Calculated properties

V_O with added H near the a-HfO₂/a-Al₂O₃ interface, d_int = 0.1 Å (in a-Al₂O₃, from interface #1) by HISS (remark: one site in one model; not checked against measurements) → energy required to remove the H atom to a free neutral atom at fixed defect charge +1 3.83 eV, energy required to remove the H atom to a free neutral atom at fixed defect charge 0 2.09 eV, binding energy of H relative to a free H atom (positive if bound), Fermi level at the CBM of amorphous HfO₂ 3.23 eV
one Ta adatom at the A step of Rh(111), the step with a square microfacet by r2SCAN+rVV10 (remark: this method missed its lab check on barriers; the adatom is metastable, as it's lower once it enters or rearranges the surface; the slab's magnetism may be an artefact) → upper-terrace diffusion barrier (hopping) 0.400 eV, energy barrier for hops parallel to the step, at its lower edge 0.690 eV, step-descent barrier by hopping, from the upper step edge 1.323 eV, excess energy of the hop-down transition state over the terrace-hop transition state 1.175 eV, downhill exchange barrier at the step, from the upper edge 0.244 eV, ESB for descent by exchange (descent transition state relative to terrace transition state) 0.096 eV